{"compound": "H3Br3O2", "space_group": "#1", "method": "optB86b-vdW", "ρ [g/cm³]": 2.69}
{"compound": "Ba4Bi2O", "space_group": "#107", "method": "PBE", "theoretical minimum direct band gap [eV]": 0.62}
{"compound": "YTaO3(TeO3)", "space_group": "#11", "method": "PBE", "ρ [g/cm³]": 5.30, "decomposition energy ΔE_d (compound minus competing phases) [meV atom⁻¹]": 87, "atomization energy per atom [eV atom⁻¹]": 6.14}
{"compound": "Li2CaTiO4", "space_group": "Pmn21", "method": "r²SCAN", "magnetic moment per atom [μB per atom]": 0.00}
{"compound": "MgCoSb", "space_group": "#216", "method": "r²SCAN", "ρ [g/cm³]": 6.21, "decomposition energy ΔE_d (compound minus competing phases) [meV atom⁻¹]": 199, "atomization energy per atom [eV atom⁻¹]": 3.10, "density of states at the Fermi energy [per eV per atom]": 0.90}
{"compound": "elpasolite Rb2NaYF6", "method": "r²SCAN", "formation energy [eV atom⁻¹]": -3.60}
{"compound": "NaLi3Pt2Bi2", "space_group": "R3m", "method": "r²SCAN", "mean atomic volume [Å^3/atom]": 18.6}
{"compound": "Nd2NiPtO6", "space_group": "P21/c", "method": "r2SCAN+U", "remark": "4f levels left out", "theoretical minimum direct band gap [eV]": 2.31}
{"compound": "Lu2Ni2Pb", "space_group": "#65", "method": "r²SCAN", "magnetic moment per atom [μB per atom]": 0.00}
{"compound": "InAlSi2O6", "space_group": "Fmm2", "method": "r²SCAN", "magnetic moment per atom [μB per atom]": 0.00}
{"compound": "SrNi4Si4", "space_group": "#137", "method": "r²SCAN", "mean atomic volume [Å^3/atom]": 14.1}
{"compound": "Na2Pd2In", "space_group": "C2/c", "method": "r²SCAN", "theoretical band gap E_g [eV]": 0.00}